α-Ga2O3 in R-3c, F on O's site, charge +1, no free-carrier scattering, 1e20 defects/cm³; r²SCAN + T-matrix and Boltzmann transport (remark: this method missed its lab check on dopants that give free carriers; the defect's scattering is probably a little low); average inverse relaxation time for phonon-defect scattering at 1.5 THz 0.29 ns⁻¹; average inverse relaxation time for phonon-defect scattering at 2 THz 1.0 ns⁻¹; average inverse relaxation time for phonon-defect scattering at 3 THz 5.9 ns⁻¹; average inverse relaxation time for phonon-defect scattering at 4 THz 22 ns⁻¹; average inverse relaxation time for phonon-defect scattering at 6 THz 25 ns⁻¹; average inverse relaxation time for phonon-defect scattering at 8 THz 46 ns⁻¹
BN in F-43m, no. 216, Cl substituting for N, net charge +1, 1 unpaired e⁻, 1E20 defects/cc, free-carrier scattering omitted; r²SCAN + T-matrix and Boltzmann transport (remark: this method missed its lab check on dopants that give free carriers; the defect's scattering is probably a little low; leaves out scattering by the defect's spin or reorientation); average inverse relaxation time for phonon-defect scattering at 3 THz 0.15 ns⁻¹; average inverse relaxation time for phonon-defect scattering at 4 THz 0.52 ns⁻¹; average inverse relaxation time for phonon-defect scattering at 6 THz 3.6 ns⁻¹; average inverse relaxation time for phonon-defect scattering at 8 THz 21 ns⁻¹; average inverse relaxation time for phonon-defect scattering at 12 THz 230 ns⁻¹; average inverse relaxation time for phonon-defect scattering at 16 THz 140 ns⁻¹